Simulation summary

Q: What does MACE-MPA-0 (machine-learned potential) give for the (11-20) Co3Cu surface (space group R-3m) (d_slab = 3.7 Å)?
A: The surface energy is 2.33 J m-2.

Q: What does HISS give for Sr2Pd4PSb3 (space group P-4m2)?
A: The density of states within about 0.4 eV of the Fermi energy is 0.389 states/eV per atom.

Task: estimate the DFT-PBEsol result for neutral V_Ag in Au5Ag (space group Amm2) (36-site supercell).
Answer: density of states within about 0.4 eV of the Fermi energy 0.315 states/eV per atom

Q: What does DFT-HSE06 give for neutral Co_Al (site 1 of 5) in Mo2CoAl9 (space group P1) (36-atom cell, μ_i = μ_i(pure element)) (remark: doubtful: it includes the strain energy of another functional's geometry)?
A: The energy of formation is -2.23 eV.

Task: estimate the DFT-HSE06 result for the (001) surface of CaMgIn (space group Pnma) (17.5 Å film).
Answer: density of states within about 0.2 eV of the Fermi energy 0.610 states/eV per atom

Q: What does r2SCAN+rVV10 give for Ga substituting for Al (next to 6 Al, 4 Ni and 4 Ru) in RuRhNiAl3 (space group P4mm) (1 in 12)?
A: The density of states within about 0.4 eV of the Fermi energy is 0.297 states/eV per atom.

Q: What does DD-r2SCANH give for a neutral Cd interstitial in MgCd2ZnSe4 (space group P-42m) (32-atom cell) (remark: doubtful)?
A: The calculated largest energy gap near the Fermi level is 1.554 eV.

Q: What does DFT-r2SCAN give for Nb5VCr2 (space group C2)?
A: The heat of formation is 0.14 eV atom⁻¹.

Q: What does DFT-HSE06 give for neutral V_Sn (site 3 of 3) in La4PdSn3 (space group Pmm2) (32-atom cell, μ_i = μ_i(pure element)) (remark: doubtful: it includes the strain energy of another functional's geometry)?
A: The energy of formation is 2.23 eV.

Q: What does DFT-HSE06 give for neutral V_Au in HfPdAu2 (space group Pmmn) (32-site supercell)?
A: The density of states within about 0.4 eV of the Fermi energy is 0.343 states/eV per atom.

Task: estimate the optB88-vdW result for the (010) surface of WPt5 (space group Cmmm) (17.6 Å film).
Answer: density of states within about 0.2 eV of the Fermi energy 1.061 states/eV per atom

Q: What does DFT-r2SCAN give for neutral V_Sc (site 4 of 4) in ordered Sc0.875Al0.125N (space group Pmmm) (32-atom cell, μ_i = μ_i(pure element))?
A: The energy of formation is 9.90 eV.

Q: What does HISS give for neutral C_i in TiNb2Ru4Al (space group R-3m) (32-site supercell)?
A: The density of states within about 0.4 eV of the Fermi energy is 0.127 states/eV per atom.

Q: What does HISS give for neutral Ni_S (next to 3 Co and 1 Ni) in Co5NiS8 (space group I-4m2) (28-site supercell)?
A: The density of states within about 0.4 eV of the Fermi energy is 0.270 states/eV per atom.

Task: estimate the DFT-r2SCAN result for IrNiCu2Al4 (space group Cmm2).
Answer: unit-cell edge length a 5.145 Å, lattice constant b 7.823 Å and lattice parameter c 5.145 Å

Task: estimate the DFT-PBEsol result for F substituting for N (site 1 of 2) in γ-Nb4N3 (space group I4/mmm) (1 in 15).
Answer: energy of substitution 1.30 eV

Q: What does DFT-PBEsol give for BaAl4O7 (space group P6_3/m)?
A: The direction-averaged optical dielectric constant is 3.256, the n_avg (long-wavelength limit, mean over directions) is 1.805 and the double refraction (n_e − n_o) is 0.043.

Q: What does DFT-HSE06 give for Ba8N4BrClI2 (space group P2/m)?
A: The average distance from Br to its 6 nearest neighbors is 3.415 Å and the average distance from Cl to its 6 nearest neighbors is 3.387 Å.

Task: estimate the SevenNet-0 (machine-learned potential) result for neutral V_Ag (next to 12 Ag) in Au3Ag5In4 (space group P3m1) (48-atom cell, μ_i = μ_i(pure element)).
Answer: energy of formation 0.79 eV

Task: estimate the rSCAN result for Pb_Zr in Zr3N2 (space group R-3c) (16.7% Pb substitution).
Answer: density of states within about 0.4 eV of the Fermi energy 0.342 states/eV per atom

Q: What does rev-vdW-DF2 give for Ag4Ga4Se7S (space group P1) (remark: doubtful: it includes the strain energy of another functional's geometry)?
A: The mixing energy relative to AgGaS2 and AgGaSe2 in the Pna21 structure is 1.238 meV/atom.

Task: estimate the PET-OMAD-S (machine-learned potential) result for Ca2Au4AgGa3 (space group P-4m2).
Answer: heat of formation -0.51 eV atom⁻¹

Task: estimate the DFT (LDA) result for a two-dimensional (2D) nanosheet of WMo2SnS8 (space group Pm) (1 ML).
Answer: E_vac − E_F 5.88 eV

Task: estimate the LDA+U+SOC result for BeLa3CrS7 (space group P6_3) (remark: not the ground state).
Answer: calculated largest energy gap near the Fermi level 1.032 eV and calculated E_gap (HOMO-LUMO) 1.032 eV

Task: estimate the DFT-HSE06 result for the (100) surface of PbSnSe2 (space group P4/nmm) (8.7 Å film).
Answer: calculated E_g (direct) 1.269 eV

Q: What does DFT-HSE06 give for a neutral O interstitial in PtNi5Al6 (space group Pmmm) (24-atom cell, from the pure elements) (remark: doubtful: it includes the strain energy of another functional's geometry)?
A: The energy of formation is -1.14 eV.

Q: What does DFT-PBEsol give for neutral V_Ni (site 4 of 5) in Mn2CoPtNi8 (space group P2/m) (24-site supercell)?
A: The mean outward displacement of first-shell atoms from the defect site is -0.022 Å and the maximum host-atom displacement is 0.112 Å.

Q: What does DFT-r2SCAN give for Rb2PdF3Cl (space group Amm2) (remark: doubtful)?
A: The harmonic mean of the directional hole effective masses is 2.083 mₑ.

Task: estimate the mBEEF result for Ag2SiSTe2 (space group Cmc2_1) (remark: doubtful: it includes the strain energy of another functional's geometry).
Answer: heat of formation -0.20 eV atom⁻¹

Q: What does AM05 give for Ti2Au2C (space group R-3m)?
A: The density of states within about 0.2 eV of the Fermi energy is 0.451 states/eV per atom.

Task: estimate the DFT-r2SCAN result for the (100) surface of In2AlN3 (space group I-4m2) (5.1 Å film).
Answer: ionization potential (IP) 5.15 eV

Q: What does DFT-r2SCAN give for the (001) Ti2W2C3 surface (space group C2/m) (d_slab = 10.3 Å)?
A: The surface energy is 2.77 J m-2.